We ran rev-vdW-DF2 on ordered Sn0.5Ge0.5Sb4Se7 in P2/m and found that its formation energy per atom is -0.3 eV atom⁻¹.

When GaAlNSb in P3m1 is calculated with r²SCAN (remark: doubtful: differences from other cells or methods may come from unequal k-meshes, smearings or other settings; without LO-TO splitting), the highest Γ-point phonon frequency is 684 cm^-1.

When Li2Sr2Mg2O5 in P-3m1 is calculated with GGA-PBE, the volume is 12 Å3/atom.

When ordered Hf0.25Zr0.25Ti0.5O2 in C222 (+2.4% uniaxial strain along [001]) is calculated with MACE-MPA-0 (machine-learned potential), the ΔE vs. the undeformed cell is 3.450 meV atom⁻¹ and the σ (uniaxial, tension positive) is 3.511 GPa.

We ran GGA-PBE on alpha-Si3N4 (remark: doubtful) and found that its directional harmonic mean hole mass ⟨1/mh*⟩⁻¹ is 1.422 mₑ.

We ran GGA-PBE on ZrNbN2 in P-6m2 (-1.5% biaxial strain in the (0001) plane) and found that its wavenumber of the lowest-lying optical phonon at the Brillouin zone centre (negative if imaginary) is 163.3 cm^-1.

When Cs2RbGe3I9 in P-3m1 is calculated with GGA-PBE, the volume is 43 Å3/atom.

When ordered AgHgCl1.5Br0.5 in Pmm2 is calculated with GGA-PBE, the near-Fermi-level density of states (DOS, window half-width ≈ 0.2 eV) is 0.132 states/eV per atom.

Experiment gives RbF (Fm-3m) a band gap of 10.4 eV. We ran GW (G₀W₀@PBE) on B1 RbF and found that its calculated E_gap is 8.8 eV.

As measured, GaN (wurtzite, P63mc) has a bulk modulus of 207 GPa (single crystal, X-ray diffraction). We ran LDA on zinc-blende GaN in F-43m and found that its compression modulus is 202 GPa.

When Ti3AlB in Pm-3m (-3.6% uniaxial strain along [110]) is calculated with revPBE, the near-Fermi-level density of states (DOS, window half-width ≈ 0.2 eV) is 0.607 states/eV per atom.

We ran GGA-PBEsol on a nanosheet of Mn2VSbSe5 (remark: doubtful) and found that its E_vac − EF is 5.2 eV.

When EuRu2GaAs in I4mm (-0.75% biaxial strain in the (001) plane) is calculated with MACE-MPA-0 (machine-learned potential), the ΔE vs. the undeformed cell is 0.995 meV atom⁻¹ and the mean biaxial stress (tension positive) is -1.116 GPa.

We ran PET-MAD-S 1.6 (machine-learned potential) on InBSCl4 in F-43m and found that its formation energy per atom is -0.4 eV atom⁻¹.

We ran MACE-MPA-0+D3(BJ) (machine-learned potential) on ordered Mo0.25W0.75S2 in Imm2 (-0.8% biaxial strain in the (001) plane) and found that its volume is 18 Å3/atom.

When Pd3TeO6 in R3 is calculated with CHGNet 0.3.0 (machine-learned potential) (remark: doubtful: it relaxed to a cell whose proportions differ from the given one's by over 8%; without LO-TO splitting), the highest Γ-point phonon frequency is 467 cm^-1.